DFT results

When LaMg2Cu2 (space group I4/mmm) is calculated with DFT-HSE06, the atomic volume is 22 Å^3/atom. When GeSi5C6 (space group R3) is calculated with DFT-HSE06, the theoretical minimum direct band gap is 3.559 eV. We ran PET-OMat-S+D3(BJ) (machine-learned potential) on TeS (space group P1) (-3% biaxial strain in the (001) plane) and found that its E_strain is 4.632 meV per atom and its average in-plane stress (tensile positive) is -1.002 GPa. We ran DFT-PBEsol on ordered InP0.6As0.4 (space group R3m) and found that its lowest zone-center optical phonon frequency (negative if imaginary) is 32.72 1/cm, its mean phonon thermal conductivity κph at a temperature of 300 K is 25.21 W m⁻¹ K⁻¹, its basal-plane (⊥ c) lattice thermal conductivity at T = 300 K is 25.79 W m⁻¹ K⁻¹ and its lattice thermal conductivity (κxx + κyy + κzz)/3 at 300 K with one isotope per element is 25.29 W m⁻¹ K⁻¹.